Simulation summary

MoWS2Se2 (P-6m2), +0.75% biaxial strain in the (0001) plane by GFN1-xTB (tight binding) => electron band mass 0.57 mₑ
hexagonal In₂GaAlS₆ (P6̄m2, No. 187) by SCAN => electron band mass 0.15 mₑ
W2MoO9 (Cmmm), -1% biaxial strain in the (010) plane by GGA-PBE (remark: doubtful: the gap is so narrow that the bands may be inverted) => electron band mass 0.23 mₑ
monoclinic In₂Hf₂O₇ (C2/m, No. 12), +0.75% shear strain between [010] and [100] by GGA-PBE => electron band mass 0.47 mₑ
orthorhombic sodium hydroxide, +3% biaxial strain in the (001) plane by PBEsol+D3(BJ) => electron band mass 0.48 mₑ
rhombohedral In₂SeS (R3m, No. 160) by LDA => electron band mass 0.08 mₑ
Sr3SnSe (P3m1) by GGA-PBE => electron band mass 0.17 mₑ
orthorhombic ZrTi₃O₈ (Immm, No. 71), +2% biaxial strain in the (001) plane by GGA-PBE (remark: doubtful) => electron band mass 1.02 mₑ
rhombohedral Sc₃InN₄ (R3̄m, No. 166), -3% biaxial strain in the (0001) plane by GGA-PBEsol => electron band mass 0.38 mₑ
tetragonal CdZnSe₂ (P4̄m2, No. 115), +3% biaxial strain in the (001) plane by AM05 => electron band mass 0.07 mₑ
monoclinic Mg₃HgSe₄ (Pm, No. 6) by GGA-PBE => electron band mass 0.15 mₑ
InAl4Sb5 (R3m), at 1 GPa by vdW-DF2 => electron band mass 0.07 mₑ
orthorhombic MgZn₄SeTe₄ (Imm2, No. 44), +2.4% uniaxial strain along [001], other dimensions held by GGA-PBE => electron band mass 0.09 mₑ
SnPbGeSi3N8 (Pm), -1% biaxial strain in the (001) plane by GGA-PBE => electron band mass 0.36 mₑ
monoclinic TlAu₃S₂ (C2/m, No. 12) by GGA-PBE => electron band mass 0.26 mₑ
WMo3S6Se2 (Cm) by PBE+D3(BJ) (remark: doubtful) => electron band mass 0.55 mₑ
ZnGeCl₆, atomically thin sheet by LDA (remark: doubtful) => electron band mass 2.46 mₑ
strontiofluorite (strontium fluoride), +1.6% biaxial strain in the (110) plane, other dimensions held by PBE+D3(BJ) => electron band mass 0.51 mₑ
BaSb2O6 (P-31m) by GGA-PBEsol => electron band mass 0.42 mₑ
trigonal CdMg₃S₃Te (P3m1, No. 156), -1% biaxial strain in the (0001) plane by GGA-PBEsol => electron band mass 0.20 mₑ
tetragonal Lu₂Ga₂AlN₅ (I4mm, No. 107) by GGA-PBE => electron band mass 0.23 mₑ
orthorhombic ZrTiN₂Br₂ (Pmm2, No. 25) by PBE+D3(BJ) (remark: doubtful) => electron band mass 0.44 mₑ
monoclinic GeSiO₄ (P2₁, No. 4) by GGA-PBE => electron band mass 0.59 mₑ
orthorhombic Pb₃SnTi₂O₉ (Cmmm, No. 65) by GGA-PBEsol (remark: doubtful) => electron band mass 1.20 mₑ